{"compound": "Hf5Nb3C8", "space_group": "P4/mmm", "system": "phosphorus incorporated on the carbon sublattice (site 5 of 5), P doping level: 12.5%", "method": "PBEsol", "unit-cell edge length a [Å]": 3.285, "cell parameter along the c axis [Å]": 18.39, "mean dopant–neighbour distance over the 6 closest atoms [Å]": 2.400, "volume change per atom [%]": 5.655}
{"compound": "NiAs-type SnCu", "system": "gold incorporated on the copper sublattice, Au doping level: 6.25%", "method": "LDA", "near-Fermi-level density of states (DOS, window half-width ≈ 0.4 eV) [states/eV per atom]": 0.305}
{"compound": "Cd6SeSTe4", "space_group": "Cm", "method": "PET-OMat-S (machine-learned potential)", "formation energy [eV/atom]": -0.50}
{"compound": "AuCuSn2", "space_group": "R3", "system": "Ga substituting for Au (site 1 of 3), 1 in 6", "method": "PBEsol", "near-Fermi-level density of states (DOS, window half-width ≈ 0.4 eV) [states/eV per atom]": 0.357}
{"compound": "LaY3Se4", "space_group": "Pm-3m", "system": "strontium incorporated on the lanthanum sublattice, Sr doping level: 25%", "method": "r2SCAN", "near-Fermi-level density of states (DOS, window half-width ≈ 0.4 eV) [states/eV per atom]": 0.501}
{"compound": "Mg3Ni18Pt2B6", "space_group": "Immm", "system": "near pair", "method": "PBEsol", "closest separation of the Pt atom pair [Å]": 2.570}
{"compound": "CaLiAs(10-10) surface", "space_group": "P-62m", "system": "6.2-Å-thick slab", "method": "HSE06@PBE", "VBM depth below vacuum [eV]": 3.45}
{"compound": "MgZn3O4", "space_group": "P3m1", "system": "neutral Zn vacancy (site 4 of 6), 48-atom cell, from the pure elements", "method": "PW91", "remark": "doubtful: it includes the strain energy of another functional's geometry", "defect formation enthalpy ΔHf [eV]": 5.93}
{"compound": "NbMoS2Se2", "space_group": "P-6m2", "system": "neutral selenium vacancy, pure-element reservoirs, 24-atom supercell", "method": "PBE+D3(BJ)", "defect formation enthalpy ΔHf [eV]": 3.13}
{"compound": "Pt2Al3(10-10) surface", "space_group": "P-3m1", "system": "10.9-Å-thick slab", "method": "PBEsol", "mean nearest-neighbour distance [Å]": 2.481, "geometric slab thickness excluding atomic radii [Å]": 9.479, "shortest nearest-neighbor distance [Å]": 2.439}
{"compound": "VSnS4", "space_group": "P2/m", "system": "sheet, 2 layers", "method": "PBE+D3(BJ)", "remark": "doubtful: the cells may differ in a second way, such as a distortion that only some of them made, so their differences needn't come from the stated change", "near-Fermi-level density of states (DOS, window half-width ≈ 0.2 eV) [states/eV per atom]": 0.376, "electron spin polarization in an energy window around EF [%]": 69.00, "maximum spin magnetic moment on a single atom [Bohr magnetons]": 0.804}
{"compound": "VFeCoSi", "space_group": "F-43m", "system": "neutral cobalt antisite on the iron site, supercell of 32 atoms", "method": "PBE", "average nearest-neighbor outward relaxation at the defect site [Å]": 0.012, "largest atomic shift in the host crystal [Å]": 0.022}
{"compound": "Cd2ZnCl6", "space_group": "C2/m", "system": "sheet, 2 layers", "method": "HSE06@PBE", "VBM depth below vacuum [eV]": 8.86}
{"compound": "CuPt-ordered InP0.5As0.5(11-20) surface", "system": "6.4-Å-thick slab", "method": "PBE", "mean nearest-neighbour distance [Å]": 2.586, "geometric slab thickness excluding atomic radii [Å]": 4.894, "shortest nearest-neighbor distance [Å]": 2.539}
{"compound": "Ge4Si", "space_group": "C2/m", "method": "LDA", "remark": "doubtful: the gap is so narrow that the bands may be crossed or inverted", "calculated E_gap [eV]": 0.06, "measured": "Ge0.8Si0.2 (alloy, Fd-3m): band gap 0.86 eV (single crystal)"}
{"compound": "ZrSnSe4", "space_group": "P2/m", "system": "sheet, 2 layers", "method": "PBE+D3(BJ)", "work function [eV]": 5.85}